First-principles data

Experiment gives CdIn2S4 (phase not stated) a Debye temperature of 308 K (70 K, calorimetric, effective value at the stated temperature). We ran DFT (PBEsol) on CdIn2S4 (No. 82) and found that its C33 is 44.13 GPa, its C44 is 24.19 GPa, its Poisson's ratio from the Hill-averaged bulk and shear moduli is 0.273, its v_L (polycrystal) is 3.413 km/s, its polycrystalline shear wave velocity is 1.907 km/s and its Θ_D (elastic) is 215.5 K.
We ran hybrid DFT (HSE06) on YZrCu2Sn2 (P-6m2) and found that its C33 is 113.6 GPa, its C44 is 66.68 GPa, its Poisson's ratio from the Hill-averaged bulk and shear moduli is 0.243, its v_L (polycrystal) is 4.776 km/s, its polycrystalline shear wave velocity is 2.784 km/s and its Θ_D (elastic) is 336.9 K.
We ran DFT (PBEsol) on InPO4 (No. 141) and found that its C33 is 396.8 GPa, its C44 is 69.60 GPa, its highest Γ-point phonon frequency of the simulation cell is 1026 1/cm, its Poisson's ratio from the Hill-averaged bulk and shear moduli is 0.318, its v_L (polycrystal) is 6.662 km/s and its polycrystalline shear wave velocity is 3.440 km/s.
When ZrPdSi (No. 189) is calculated with DFT (PBEsol), the C33 is 252.3 GPa, the C44 is 114.1 GPa, the Poisson's ratio from the Hill-averaged bulk and shear moduli is 0.296, the v_L (polycrystal) is 6.058 km/s, the polycrystalline shear wave velocity is 3.261 km/s and the Θ_D (elastic) is 429.0 K.
We ran DFT (PBEsol) on SrCaLa2Rh (No. 123) and found that its C33 is 54.49 GPa, its C44 is 13.27 GPa, its orientationally averaged unscreened plasma frequency is 2.732 eV, its intraband plasma frequency ω_p (E ∥ ab) is 2.885 eV, its c-axis Drude plasma frequency is 2.397 eV and its product of resistivity and electron mean free path, averaged over directions is 22.71 10⁻¹⁶ Ω m².
When Ba2RuSnO6 (P4/mmm) is calculated with hybrid DFT (HSE06) (remark: doubtful), the C33 is 285.3 GPa, the C44 is 95.34 GPa, the highest spin moment of any atom is 1.255 μ_B, the Poisson's ratio from the Hill-averaged bulk and shear moduli is 0.278, the v_L (polycrystal) is 6.328 km/s and the polycrystalline shear wave velocity is 3.509 km/s.
We ran DFT (PBEsol) on InAl2As3 (No. 119) and found that its C33 is 94.99 GPa, its C44 is 44.55 GPa, its Poisson's ratio from the Hill-averaged bulk and shear moduli is 0.280, its calculated Vickers hardness (empirical relation) is 5.185 GPa, its v_L (polycrystal) is 5.030 km/s and its polycrystalline shear wave velocity is 2.782 km/s.
We ran DFT (PBEsol) on Ir3ZnGa2 (No. 123) and found that its C33 is 364.6 GPa, its C44 is 106.2 GPa, its orientationally averaged unscreened plasma frequency is 5.814 eV, its intraband plasma frequency ω_p (E ∥ ab) is 5.974 eV, its c-axis Drude plasma frequency is 5.478 eV and its product of resistivity and electron mean free path, averaged over directions is 14.66 10⁻¹⁶ Ω m².
We ran DFT (PBEsol) on LaSr2Ca3 (No. 123) and found that its C33 is 18.92 GPa, its C44 is 15.72 GPa, its Poisson's ratio from the Hill-averaged bulk and shear moduli is 0.321, its v_L (polycrystal) is 3.084 km/s, its polycrystalline shear wave velocity is 1.584 km/s and its Θ_D (elastic) is 151.0 K.
We ran BEEF-vdW on RbInO2 (R-3m) and found that its C33 is 150.3 GPa, its C44 is 34.22 GPa, its Poisson's ratio from the Hill-averaged bulk and shear moduli is 0.272, its v_L (polycrystal) is 4.824 km/s, its polycrystalline shear wave velocity is 2.701 km/s and its Θ_D (elastic) is 352.1 K.
When Ba2ZrSnO6 (No. 87) is calculated with DFT (PBEsol), the C33 is 297.5 GPa, the C44 is 87.77 GPa, the Poisson's ratio from the Hill-averaged bulk and shear moduli is 0.253, the v_L (polycrystal) is 6.490 km/s, the polycrystalline shear wave velocity is 3.733 km/s and the Θ_D (elastic) is 508.5 K.
We ran DFT (PBEsol) on ZrHfCN (No. 119) and found that its C33 is 549.6 GPa, its C44 is 171.8 GPa, its Poisson's ratio from the Hill-averaged bulk and shear moduli is 0.202, its v_L (polycrystal) is 7.133 km/s, its polycrystalline shear wave velocity is 4.361 km/s and its Θ_D (elastic) is 625.3 K.
When Cs2ZnF5 (No. 123) is calculated with hybrid DFT (HSE06), the C33 is 56.13 GPa, the C44 is 12.88 GPa, the Poisson's ratio from the Hill-averaged bulk and shear moduli is 0.275, the v_L (polycrystal) is 2.976 km/s, the polycrystalline shear wave velocity is 1.658 km/s and the Θ_D (elastic) is 196.5 K.
When Sc2TiB6 (P6/mmm) is calculated with DFT (r2SCAN), the C33 is 409.5 GPa, the C44 is 212.2 GPa, the Poisson's ratio from the Hill-averaged bulk and shear moduli is 0.113, the v_L (polycrystal) is 11.43 km/s, the polycrystalline shear wave velocity is 7.549 km/s and the Θ_D (elastic) is 1160 K.
When Cd2Ni3Si (No. 166) is calculated with DFT (PBEsol), the C33 is 313.1 GPa, the C44 is 66.73 GPa, the Poisson's ratio from the Hill-averaged bulk and shear moduli is 0.306, the v_L (polycrystal) is 5.315 km/s, the polycrystalline shear wave velocity is 2.810 km/s and the Θ_D (elastic) is 394.3 K.
When MgCu2SnSe4 (P-42m) is calculated with DFT (PBEsol), the C33 is 77.24 GPa, the C44 is 27.22 GPa, the Poisson's ratio from the Hill-averaged bulk and shear moduli is 0.350, the v_L (polycrystal) is 4.125 km/s, the polycrystalline shear wave velocity is 1.983 km/s and the Θ_D (elastic) is 231.4 K.